Mg2Al4Si5O18 in Cccm, orthorhombic, neutral antisite Al on the Mg sublattice (Al_Mg), supercell of 58 atoms
functional: HSE06 hybrid DFT
computed width of the largest electronic gap close to E_F: 6.502 eV
computed E_LUMO − E_HOMO: 0.000 eV

Ca3Zn8In3 in C2/m, monoclinic, Ga incorporated on the In sublattice (Ga_In) (8-fold site), 1 out of 6
functional: optB86b-vdW
DOS within ~0.4 eV of E_F: 0.390 states/eV per atom

InGa6P3As4 in R3m, Ge substituting for Ga (site 1 of 6), 1 in 18
functional: HSE06 hybrid DFT
remark: doubtful
computed width of the largest electronic gap close to E_F: 0.613 eV
net spin magnetization integrated over the cell: 0.500 Bohr magnetons
maximum site-projected spin moment: 0.057 Bohr magnetons

Ba2ZnSi2O7 in C2/c, monoclinic
functional: DFT (PBEsol)
remark: doubtful: it includes the strain energy of another functional's geometry
ΔH_f: -2.82 eV per atom

Mg12PtIn3 in P4/mmm, tetragonal, neutral Pt self-interstitial (Pt_i), vs. pure elements, 32 atoms/cell
functional: DFT (PBEsol)
formation enthalpy: -0.52 eV

Pd8AgTe2 in C2/m, monoclinic
functional: DFT (PBEsol)
DOS within ~0.4 eV of E_F: 0.547 states/eV per atom

V5Mn6Si in Cmmm, orthorhombic
functional: DFT (PBEsol)
remark: without LO-TO splitting
highest Γ-point phonon frequency: 389 cm-1

PdAuIn2 in P4/mmm, (110) surface, 9.4 Å film
functional: PET-OMAD-S (machine-learned potential)
surface energy σ: 0.59 J m-2

Ni3PdCu in Cmcm, orthorhombic
functional: MACE-MPA-0 (machine-learned potential)
ΔH_f: 0.04 eV per atom

Ba4SrPbCa2Se6S2 in P1, triclinic
functional: PET-MAD-S 1.6 (machine-learned potential)
G_VRH: 27.82 GPa
Hill Young's modulus E_H: 69.26 GPa
Γ-point frequency of the computational cell's topmost phonon branch: 203.5 cm-1
mixing enthalpy with respect to P1 Ba2SrCaSe3S and P1 Ba2PbCaSe3S: 1.543 meV/atom
ν_VRH: 0.245
speed of sound (longitudinal, polycrystalline): 4.122 km s⁻¹

Pb6SnSe4Te3 in Cm, monoclinic, neutral Te vacancy defect (Vac_Te) (site 3 of 3), supercell of 42 atoms
functional: DFT (PBEsol)
average displacement of first-nearest-neighbor atoms away from the defect site: -0.156 angstrom
max. displacement of host atoms: 0.292 angstrom

Ca3Cu4 in R-3, rhombohedral, Fe incorporated on the Cu sublattice (Fe_Cu) (site 1 of 3), 1 out of 16
functional: HSE06 hybrid DFT
DOS within ~0.4 eV of E_F: 0.354 states/eV per atom
spin polarization around the Fermi energy: 1.00 %
net spin magnetization integrated over the cell: 1.987 Bohr magnetons
maximum site-projected spin moment: 2.939 Bohr magnetons

Pt5Cu3 in R-3m, rhombohedral
functional: optB88-vdW
ΔH_f: -0.15 eV per atom

ordered Ge0.75Si0.25 in Pmma, orthorhombic, Sb incorporated on the Ge sublattice (Sb_Ge) (site 1 of 3), 1 out of 24
functional: r2SCAN meta-GGA
remark: doubtful
substitution energy: 1.05 eV

Ba2AgSbO6 in I4/m, (100) surface, 11.2 Å film
functional: r2SCAN meta-GGA
computed direct band gap: 0.399 eV

ZrTi2Sn2S10 in P3m1, trigonal, N incorporated on the S sublattice (N_S) (site 6 of 10), 1 out of 30
functional: MACE-MPA-0+D3(BJ) (machine-learned potential)
substitution energy: 2.29 eV

ordered Hg0.25Zn0.75S in Pmn2_1, orthorhombic
functional: r2SCAN meta-GGA
lattice parameter a: 7.787 angstrom
cell parameter along the b axis: 6.740 angstrom
unit-cell edge length c: 6.400 angstrom

WMo2VTe8 in P3m1, trigonal, neutral Te self-interstitial (Te_i), supercell of 36 atoms
functional: DFT-LDA
remark: doubtful: the moment doesn't fit the electron count, so bands are partly filled on this k-mesh
net spin magnetization integrated over the cell: 2.579 Bohr magnetons
maximum site-projected spin moment: 0.977 Bohr magnetons

V5Se4 (110) surface in I4/m, tetragonal, d_slab = 13.0 Å
functional: DFT (PBEsol)
E_vac − E_F: 3.75 eV

Ba6PtAu2Zn in R3, rhombohedral
functional: r2SCAN meta-GGA
lattice parameter a: 8.168 angstrom
unit-cell edge length c: 22.07 angstrom

Ba2Au (100) surface in I4/mcm, tetragonal, d_slab = 11.8 Å
functional: r2SCAN+rVV10
computed bandgap: 0.00 eV

Li3VS3Se in R3m, rhombohedral
functional: DFT (PBEsol)
optical absorption threshold at 10 per micron: 2.195 eV
reflectance R at λ = 589 nm: 26.06 %
refractive index n (λ = 589 nm): 3.081
optical extinction coefficient at a wavelength of 589 nm: 0.115
refractive index n (λ = 193 nm): 1.748
optical extinction coefficient at a wavelength of 193 nm: 0.512

HfTi3N in Pmn2_1, orthorhombic, neutral N vacancy defect (Vac_N), supercell of 30 atoms
functional: HISS
DOS within ~0.4 eV of E_F: 0.432 states/eV per atom

SrTa4O11 in P6_322, hexagonal, Se incorporated on the O sublattice (Se_O) (site 2 of 3), 1 out of 22
functional: SCAN0
computed width of the largest electronic gap close to E_F: 4.278 eV
computed E_LUMO − E_HOMO: 4.278 eV

Lu4Te3S2O2 in C2, monoclinic
functional: B1WC
remark: doubtful: the k-mesh, or the interpolation on it, may be too coarse
optical absorption threshold at 10 per micron: 1.909 eV
reflectance R at λ = 589 nm: 38.82 %
refractive index n (λ = 589 nm): 3.707
optical extinction coefficient at a wavelength of 589 nm: 1.442

TaRh3, thin (0001)-oriented layer, thickness ~11 Å, Cu replacing the outermost Rh atoms
functional: HSE12s
computed bandgap: 0.00 eV

MgV2O6 in C2/m, monoclinic, Zn incorporated on the vanadium sublattice (Zn_V), 1 out of 6
functional: DD-r2SCANH
computed E_LUMO − E_HOMO: 2.630 eV

Nb4RhPt3 (110) surface in P4/mmm, tetragonal, d_slab = 9.9 Å
functional: r2SCAN+SOC
remark: doubtful: it includes the strain energy of another functional's geometry
surface energy σ: 2.55 J m-2

Cd2Hg3S2Te3 (11-20) surface in R3m, rhombohedral, d_slab = 4.4 Å
functional: r2SCAN meta-GGA
nearest-neighbor distance averaged over all atoms: 2.616 angstrom
z_max − z_min of the slab's atomic positions: 3.070 angstrom
shortest interatomic distance d_min: 2.465 angstrom

Sr2NiGe in R3m, rhombohedral
functional: MACE-MPA-0 (machine-learned potential)
ΔH_f: -0.41 eV per atom

VMo4 (0001) surface in R-3m, rhombohedral, d_slab = 8.9 Å
functional: r2SCAN+SOC
DOS within ~0.2 eV of E_F: 0.910 states/eV per atom

SnSi3C2Ge2 (11-20) surface in P3m1, trigonal, d_slab = 3.6 Å
functional: r2SCAN meta-GGA
electron affinity: 3.97 eV